{"compound": "gaseous GaF3(thf)", "system": "name: trifluoro(tetrahydrofuran)gallium", "method": "binary-encounter-Bethe (BEB) theory on G0W0 levels//ωB97X-D3(BJ)", "remark": "not checked against measurements", "total electron-impact ionization cross section at 200 eV [Å²]": 15.2, "total electron-impact ionization cross section at 500 eV [Å²]": 9.80, "total electron-impact ionization cross section at 1000 eV [Å²]": 6.20}
{"compound": "gaseous RuF4", "system": "name: ruthenium tetrafluoride", "method": "binary-encounter-Bethe (BEB) theory on G0W0 levels//ωB97X-D3(BJ)", "remark": "not checked against measurements", "total electron-impact ionization cross section at 200 eV [Å²]": 8.56, "total electron-impact ionization cross section at 500 eV [Å²]": 5.69, "total electron-impact ionization cross section at 1000 eV [Å²]": 3.63}
{"compound": "gaseous c-C3F6O", "system": "name: hexafluoropropylene oxide", "method": "binary-encounter-Bethe (BEB) theory on G0W0 levels//ωB97X-D3(BJ)", "remark": "not checked against measurements", "total electron-impact ionization cross section at 200 eV [Å²]": 11.4, "total electron-impact ionization cross section at 500 eV [Å²]": 7.64, "total electron-impact ionization cross section at 1000 eV [Å²]": 4.89}